First-principles data

r²SCAN predicts that the (011) surface of orthorhombic Ba<sub>3</sub>Al<sub>2</sub>Si<sub>2</sub> [Immm, No. 71] (top layer Ba, then Ba and Si) has a work function of 2.46 eV. r²SCAN gives the (101) surface of tetragonal MnAu<sub>2</sub> [I4/mmm, No. 139] (top layer Au, then Au) a work function of 4.67 eV. r²SCAN gives the (31-1) surface of Sr2Ag2Sn [C2/c] (ending in Ag over Ag and Sr) a work function of 3.11 eV. r²SCAN gives the (10-11) surface of hexagonal Sm<sub>2</sub>Co<sub>7</sub>B<sub>3</sub> [P6/mmm, No. 191] (top layer Sm, then CoB and 3 Co) a work function of 3.49 eV. r²SCAN gives the (001) surface of tetragonal U<sub>3</sub>Si<sub>2</sub>C<sub>2</sub> [I4/mmm, No. 139] (top layer Si, then U and C) a work function of 4.95 eV. r²SCAN gives the (100) surface of TlTi5Se8 [C2/m] (ending in Se over TlTi) a work function of 4.80 eV. r²SCAN gives the (001) surface of tetragonal MoSi [P4/nmm, No. 129] (top layer Si, then Mo) a work function of 4.33 eV. r²SCAN gives the (101) surface of tetragonal LaMnIrGe<sub>2</sub> [I-4m2, No. 119] (top layer La, then Ir) a work function of 2.29 eV. r²SCAN predicts that the (001) surface of monoclinic Mn<sub>6</sub>N [C2/m, No. 12] (top layer half a layer of N, then 3 Mn) has a work function of 4.67 eV. r²SCAN gives the (001) surface of monoclinic Ba<sub>2</sub>InIrO<sub>6</sub> [C2/m, No. 12] (top layer half a layer of In, then O) a work function of 4.20 eV. r²SCAN gives the (001) surface of monoclinic Zr<sub>8</sub>C<sub>3</sub>N<sub>2</sub> [C2/m, No. 12] (top layer half a layer of C, then 4 Zr) a work function of 4.67 eV. r²SCAN gives the (0001) surface of YPtAs [P63/mmc] (ending in half a plane of Y over As) a work function of 2.20 eV. r²SCAN gives the (110) surface of Ba3Pt4Al4 [Cmcm] (ending in Ba over Pt) a work function of 2.27 eV. r²SCAN gives the (10-12) surface of hexagonal Sr<sub>2</sub>PtCuP<sub>2</sub> [P-6m2, No. 187] (top layer CuP, then 2 Sr) a work function of 3.11 eV. r²SCAN predicts that the (100) surface of ZrFe4Al8 [I4/mmm] (ending in Al over Al and 4 Fe) has a work function of 4.40 eV. r²SCAN predicts that the (100) surface of tetragonal Sc<sub>3</sub>Ru<sub>2</sub>Sn [P4/mmm, No. 123] (top layer half a layer of Sc, then Ru<sub>2</sub>Sn) has a work function of 3.30 eV. r²SCAN gives the (0001) surface of Zr5AlSn3 [P63/mcm] (ending in Al (out of Zr2Al) over Zr3Sn3) a work function of 4.17 eV. r²SCAN gives the (103) surface of Sr2Cu3O4Cl2 [I4/mmm] (ending in O2Cl over Sr) a work function of 4.50 eV. r²SCAN predicts that the (001) surface of monoclinic TaMo<sub>5</sub> [C2/m, No. 12] (top layer Mo, then Mo, Mo, Mo and Ta) has a work function of 3.88 eV. r2SCAN+rVV10 predicts that the (0001) surface of BaCuAs [P63/mmc] (ending in half a plane of Ba over CuAs) has a work function of 1.79 eV. r²SCAN gives the (10-10) surface of hexagonal YPd<sub>2</sub>Al [P6<sub>3</sub>/mmc, No. 194] (top layer YPd<sub>2</sub>, then YPd<sub>2</sub>) a work function of 3.48 eV. r²SCAN gives the (100) surface of monoclinic WNi<sub>4</sub>P<sub>16</sub> [C2/c, No. 15] (top layer P, then P and 2 Ni) a work function of 5.32 eV. r²SCAN predicts that the (001) surface of tetragonal MgMnRh<sub>4</sub>Ga<sub>2</sub> [P4/mmm, No. 123] (top layer half a layer of MgGa, then 2 Rh) has a work function of 3.63 eV. r²SCAN predicts that the (0001) surface of hexagonal NbFe<sub>6</sub>Ge<sub>6</sub> [P6/mmm, No. 191] (top layer Ge, then 3 Fe) has a work function of 5.15 eV. r²SCAN gives the (110) surface of LaRh3Si2 [Imma] (ending in Rh over La) a work function of 3.07 eV. r²SCAN predicts that the (021) surface of orthorhombic Y<sub>5</sub>Mg<sub>13</sub>Cu<sub>5</sub> [Cmcm, No. 63] (top layer Mg, then MgCu) has a work function of 3.35 eV. r²SCAN predicts that the (100) surface of orthorhombic Th<sub>2</sub>NiB<sub>10</sub> [Pbam, No. 55] (top layer B, then Ni) has a work function of 4.73 eV. r²SCAN predicts that the (11-1) surface of monoclinic Pd<sub>2</sub>PbBi [Cm, No. 8] (top layer PdBi, then Pd) has a work function of 4.29 eV. r²SCAN gives the (010) surface of FePS [P21/c] (ending in PS over 2 Fe) a work function of 4.80 eV. r²SCAN predicts that the (10-11) surface of hexagonal ScCo<sub>6</sub>Ge<sub>6</sub> [P-62m, No. 189] (top layer half a layer of Sc, then Ge) has a work function of 4.10 eV. r²SCAN predicts that the (0001) surface of hexagonal La<sub>2</sub>Ni<sub>2</sub>GeSi [P-6m2, No. 187] (top layer NiGe, then La) has a work function of 4.95 eV. r²SCAN predicts that the (110) surface of tetragonal Mo<sub>4</sub>CrSi<sub>3</sub> [I4/mcm, No. 140] (top layer 2 Mo, then Si) has a work function of 4.37 eV.